| formula | symmetry | system | theory | remark | result | measured |
|---|---|---|---|---|---|---|
| K3NbSe4 | No. 161 | - | PET-OMat-S (machine-learned potential) | - | C44 7.54 GPa; highest Γ-point phonon frequency of the simulation cell 319.1 cm^-1; polycrystalline Poisson's ratio ν (Hill average) 0.270; longitudinal sound velocity vl (polycrystalline) 2.772 km s⁻¹; transverse acoustic velocity vT in polycrystalline form 1.556 km s⁻¹; Debye temperature derived from elastic moduli 159.2 K | - |
| hexagonal close-packed zinc | - | - | PBEsol | - | DOS within ~0.4 eV of EF 0.199 states/eV per atom | - |
| ordered Ge0.25Si0.75 | No. 5 | - | LAK | - | DOS within ~0.4 eV of EF 0.041 states/eV per atom | - |
| hcp ruthenium | - | (10-10) surface, film 9.3 angstroms in thickness | PBEsol | - | E_vac − EF 4.9 eV | work function = 4.6 eV (single crystal, (10-10) face, recommended from several methods) |
| Si2CGe | P3m1 | (11-20) surface, 3.4 Å film | PBE | - | E_vac − EF 4.4 eV | - |
| TiTaSi4 | No. 22 | Ga-for-Si substitution (14-fold site), substituted fraction x = 1/24 | r2SCAN | - | DOS within ~0.4 eV of EF 0.250 states/eV per atom | - |
| white tin (tin) | - | (100) surface, film 11.9 angstroms in thickness | PBE | - | average nearest-neighbour interatomic distance 3.007 Å; film thickness t from the outermost nuclear positions 9.000 Å; minimum atomic pair distance r_min 3.007 Å | - |
| orthorhombic platinum silicide | No. 62 | (010) surface, film 3.6 angstroms in thickness | r2SCAN | doubtful: it includes the strain energy of another functional's geometry | E_surf 1.2 J m⁻² | - |
| hcp cobalt | - | (10-10) surface, film 6.5 angstroms in thickness | PBE | - | net magnetic moment μ 1.7 μB per atom | - |
| rock-salt hafnium carbide | No. 225 | (001) surface, film 11.6 angstroms in thickness | r2SCAN | doubtful: it includes the strain energy of another functional's geometry | E_surf 1.9 J m⁻² | HfC (phase not stated): mean surface energy = 2.13 J/m² (1723 K, multiphase equilibrium) |
| W2MoS5Se | Cm | sheet, 1 layer | HSE06@PBE | doubtful | conduction band minimum below the vacuum level 3.7 eV | - |
| Ta2WCo9 | No. 160 | - | PBEsol | - | DOS within ~0.4 eV of EF 0.973 states/eV per atom | - |
| FeB-type hafnium monosilicide | No. 62 | Nb-for-Hf substitution, with 25% niobium | PBEsol | - | DOS within ~0.4 eV of EF 0.364 states/eV per atom | - |
| HfMoN2 | P-6m2 | - | r2SCAN | - | formation energy -0.9 eV per atom | - |
| TaW3S8 | No. 25 | - | LDA | - | DOS within ~0.4 eV of EF 0.260 states/eV per atom | - |
| MnHg2S3 | I-4m2 | P substituting for S (next to 2 Hg and 2 Mn), 1 in 12 | PBEsol | - | calculated occupied-unoccupied gap 0.000 eV | - |
| NbMnGe4 | No. 12 | (100) surface, film 4.2 angstroms in thickness | PBE | - | DOS within ~0.2 eV of EF 0.745 states/eV per atom; spin polarisation of the electronic states near the Fermi level 0.49 %; highest spin moment of any atom 2.917 Bohr magnetons | - |
| HfTiGe2Si2 | No. 22 | (110) surface, film 8.6 angstroms in thickness | PBEsol | - | E_vac − EF 4.2 eV | - |
| In2GaAs3 | P3m1 | (11-20) surface, 6.4 Å film | PBE | - | ionization potential 5.0 eV | - |
| PdNiSi2 | Pmc21 | - | PBE | - | length of lattice vector a 3.397 Å; unit-cell edge length b 5.931 Å; c-axis lattice parameter 5.411 Å; ρ 6.740 g/cm3; average nearest-neighbour interatomic distance 2.349 Å; minimum atomic pair distance r_min 2.325 Å | - |
| Pb5Se4Te | C2/m | - | PET-OMat-S (machine-learned potential) | - | isotropic shear modulus μ (Hill approximation) 21.63 GPa; VRH Young's modulus 55.42 GPa | - |
| In2TaNbP4Br4 | - | sheet | PBE | - | mixing energy relative to isostructural InNbP2Br2 and InTaP2Br2 sheets -0.785 meV per atom | - |
| alpha-cristobalite germanium dioxide | No. 92 | (001) surface, film 10.8 angstroms in thickness | vdW-DF | doubtful: it includes the strain energy of another functional's geometry | E_surf 1.4 J m⁻² | - |
| rutile TiO2 | P42/mnm | (100) surface, 6.9 Å film | PBEsol | - | E_surf 0.9 J m⁻² | TiO2 (rutile, P42/mnm): mean surface energy = 2.2 J/m² (calorimetry) |